We ran PET-OMAD, anharmonic (SCPH), on a structure that the potential relaxed and DFT didn't on Ag2Mg5Cd3I12Br6 (P321, no. 150) (temperature: 300) and found that its degree of anharmonicity σ at 300 K from SCPH with a machine-learning interatomic potential, neglecting zero-point vibrations is 0.41.